La4Sb2TeS (space group Imma)
functional: r2SCAN+rVV10
ε_2 at 3 eV excluding the intraband (Drude) term: 8.5
ε_2 at 5 eV excluding the intraband (Drude) term: 7.6

ScAg6Al6 (space group Immm)
functional: r²SCAN
ε_2 at 3 eV excluding the intraband (Drude) term: 16
ε_2 at 5 eV excluding the intraband (Drude) term: 4.6

ReRh2Pt2 (space group I4/mmm)
functional: r²SCAN
ε_2 at 3 eV excluding the intraband (Drude) term: 18
ε_2 at 5 eV excluding the intraband (Drude) term: 6.6

parkerite-type Ni3Bi2S2
functional: r²SCAN
ε_2 at 0.5 eV excluding the intraband (Drude) term: 41
ε_2 at 0.75 eV excluding the intraband (Drude) term: 36
ε_2 at 1 eV excluding the intraband (Drude) term: 27
ε_2 at 1.25 eV excluding the intraband (Drude) term: 25
ε_2 at 1.5 eV excluding the intraband (Drude) term: 24
ε_2 at 2 eV excluding the intraband (Drude) term: 17

SrNb2Ir2 (space group I4/mmm)
functional: r²SCAN
ε_2 at 0.5 eV excluding the intraband (Drude) term: 32
ε_2 at 0.75 eV excluding the intraband (Drude) term: 41
ε_2 at 1 eV excluding the intraband (Drude) term: 31
ε_2 at 1.25 eV excluding the intraband (Drude) term: 18
ε_2 at 1.5 eV excluding the intraband (Drude) term: 16
ε_2 at 2 eV excluding the intraband (Drude) term: 14

BaAu4In4 (space group P42/nmc)
functional: r²SCAN
ε_2 at 3 eV excluding the intraband (Drude) term: 9.5
ε_2 at 5 eV excluding the intraband (Drude) term: 3.8

Sr5Cd4In (space group P4/mmm)
functional: r²SCAN
ε_2 at 0.5 eV excluding the intraband (Drude) term: 67
ε_2 at 0.75 eV excluding the intraband (Drude) term: 27
ε_2 at 1 eV excluding the intraband (Drude) term: 13
ε_2 at 1.25 eV excluding the intraband (Drude) term: 9.4
ε_2 at 1.5 eV excluding the intraband (Drude) term: 8.6
ε_2 at 2 eV excluding the intraband (Drude) term: 12

Ba2Sr3Ge3Si4 (space group P-62m)
functional: r²SCAN
ε_2 at 0.5 eV excluding the intraband (Drude) term: 18
ε_2 at 0.75 eV excluding the intraband (Drude) term: 17
ε_2 at 1 eV excluding the intraband (Drude) term: 7.6
ε_2 at 1.25 eV excluding the intraband (Drude) term: 7.6
ε_2 at 1.5 eV excluding the intraband (Drude) term: 12
ε_2 at 2 eV excluding the intraband (Drude) term: 8.1